Compound	System	Method	Remark	log₁₀[k∞(100 °C)/(cm³ molec⁻¹ s⁻¹)]	log₁₀[k∞(200 °C)/(cm³ molec⁻¹ s⁻¹)]	log₁₀[k∞(300 °C)/(cm³ molec⁻¹ s⁻¹)]	log₁₀[k∞(400 °C)/(cm³ molec⁻¹ s⁻¹)]
the gas-phase ligand exchange Ir(MeCp)(cod) + AlH3 → IrH(cod) + AlH2(MeCp)	cod: 1,5-cyclooctadiene	transition-state theory with Eckart tunneling on r2SCAN-D4//ωB97X-D3(BJ)	not checked against measurements; in ωB97M-V at 300 °C it's limited by the products' separation, so only an upper bound; one step's saddle wasn't found in DFT	-24.2	-20.4	-17.9	-16.2